When Al4SnTe7 in Pmn2_1, orthorhombic is calculated with r²SCAN+rVV10, the average Al Bader charge is 1.98 e, the average Sn Bader charge is 0.71 e and the average Te Bader charge is -1.23 e. We ran DFT-r2SCAN on V7Cr in I4/mmm and found that its average V Bader charge is 0.10 e and its average Cr Bader charge is -0.69 e.